First-principles data

crystal, space group, case, functional, remark, result
orthorhombic LaInS3, Pnma, -, PET-OMat-S (machine-learned potential), -, bulk modulus K 62 GPa
tetragonal In4SnS3, I4/mmm, -, PET-MAD-S 1.6 (machine-learned potential), -, volume 24 Å³/atom
rhombohedral Ga2Al2As3Sb, R3m, -, PET-OMAD-S (machine-learned potential), -, volume 24 Å³/atom
Cd3STeSe, Cm, -, r2SCAN meta-GGA, -, longitudinal sound speed in the polycrystalline material 3.592 km s⁻¹; polycrystalline shear wave velocity 1.683 km s⁻¹; elastic Debye temperature θD 182.2 K
rhombohedral Sr4N2BrI, R-3m, -, HISS, -, calculated band-gap energy 3.3 eV
AgScMnCl6, P312, on the lattice of KScMnCl6, HSE06 hybrid DFT, -, mean distance to the closest neighbouring atom 2.595 angstrom; ⟨d⟩ from the Ag site to its 6 NNs 3.130 angstrom
orthorhombic YAgSSe, Cmm2, uniaxial strain ∥ [010]: +2.25%, r2SCAN meta-GGA, doubtful, average electronic part of the relative permittivity 7.465; static refractive index n(0) averaged over directions 2.732
orthorhombic PtPd2Cu, Cmmm, -, EAM (force field), -, volume 14 Å³/atom